Computed values

hybrid DFT (HSE06) run on alpha-germanium selenide, interstitial Ru (Ruᵢ) finished: nearest-neighbor Ru-Ge distance (charge state +2) = 2.36 Å, nearest-neighbor Ru-Ge distance (charge state 0) = 2.38 Å, nearest-neighbor Ru-Ge distance (charge state -1) = 2.36 Å, nearest-neighbor Ru-Ge distance (charge state -2) = 2.36 Å
hybrid DFT (HSE06) run on α-germanium telluride, interstitial Ru (Ruᵢ) finished: nearest-neighbor Ru-Ge distance (charge state +1) = 2.46 Å, nearest-neighbor Ru-Ge distance (charge state 0) = 2.44 Å, nearest-neighbor Ru-Ge distance (charge state -1) = 2.47 Å, nearest-neighbor Ru-Ge distance (charge state -2) = 2.42 Å